First-principles data

A surface Si atom (bonded to Si and 2 Ge, and to N of the adsorbate; 0.4 Å below the adsorbate-free surface's top heavy atom) beside intact adsorbed SiMe2(NMe2)2 on clean, dimerized Si₀.₅Ge₀.₅(100) with p(2x2) dimer buckling (0.82 nm⁻² coverage) was studied in r²SCAN ΔSCF on r²SCAN+rVV10 geometries (remark: its lab check passed, but had no case like this; one random arrangement of the alloy; at best metastable, as a reacted form is lower), where its binding energy Eb of the silicon 2p3/2 level with respect to the vacuum level of the surface without adsorbates (calibrated to one measured line) equals 104.88 eV, its Si 2p3/2 chemical shift referenced to the substrate's own Si 2p3/2 line equals 0.68 eV, its Si 2p3/2 CLS in the initial-state approximation, relative to the substrate peak equals 0.58 eV and its final-state contribution to the Si 2p3/2 core-level shift relative to the substrate peak equals 0.10 eV.

A surface Si atom (bonded to 3 N, and to O of the adsorbate; 0.3 Å below the adsorbate-free surface's top heavy atom) beside reacted HCOOH (split into OH (on Si) and CHO (on N and Si)) on pristine (0001) facet of β-phase Si₃N₄ (0.67 nm⁻² coverage) was studied in r²SCAN ΔSCF on r²SCAN+rVV10 geometries (remark: its lab check passed, but had no case like this; the surface is metastable, as it has a lower form; other products may be lower), where its binding energy Eb of the silicon 2p3/2 level with respect to the vacuum level of the surface without adsorbates (calibrated to one measured line) equals 107.09 eV, its Si 2p3/2 chemical shift referenced to the substrate's own Si 2p3/2 line equals 0.28 eV, its Si 2p3/2 CLS in the initial-state approximation, relative to the substrate peak equals 0.11 eV and its final-state contribution to the Si 2p3/2 core-level shift relative to the substrate peak equals 0.17 eV.

Within PBEsol ΔSCF on r²SCAN+rVV10 geometries, a Si atom (in CH3Cl2Si; bonded to C and 2 Cl, and to Si of the surface) of reacted SiMeCl3 (split into CH3Cl2Si (on Si and Ti) and Cl (on Ti)) on clean (001) face of TiSi₂ in the C54 structure (0.64 nm⁻² coverage) (remark: its lab check passed, but had no case like this; the thin slab distorts; the surface is metastable, as it has a lower form; other products may be lower) is found to have a Si 2p3/2 core-level binding energy relative to EF (calibrated against one experimental peak) of 101.64 eV and a Si 2p3/2 chemical shift referenced to the substrate's own Si 2p3/2 line of 2.48 eV.

Within r²SCAN ΔSCF on r²SCAN+rVV10 geometries, a surface Si atom (bonded to 3 Si, and to Br of the adsorbate; 0.1 Å below the adsorbate-free surface's top heavy atom) beside reacted Br2 (split into 2 × Br (on Si)) on Si(111):H with a single H on every topmost Si atom (0.87 nm⁻² coverage) (remark: its lab check passed, but had no case like this; other products may be lower) is found to have a binding energy Eb of the silicon 2p3/2 level with respect to the vacuum level of the surface without adsorbates (calibrated to one measured line) of 104.73 eV, a Si 2p3/2 chemical shift referenced to the substrate's own Si 2p3/2 line of 0.74 eV, a Si 2p3/2 CLS in the initial-state approximation, relative to the substrate peak of 0.56 eV and a final-state contribution to the Si 2p3/2 core-level shift relative to the substrate peak of 0.18 eV.